Calculated properties

According to HSE, the Nb_Hf-Ca_Hf associate in monoclinic hafnia (charge -2, spin 1/2, about C1 symmetry, nucleus: Hf with 7 O at 2.06 to 2.26 Å, 3.44 Å from the atom with the most spin) (remark: hardly checked against measurements for such a metal; the isotropic part lacks core polarization) has a ¹⁷⁷Hf Fermi contact hyperfine interaction of 7.92 MHz and an axial part (A∥ − A_iso)/2 of the ¹⁷⁷Hf hyperfine tensor of -0.17 MHz.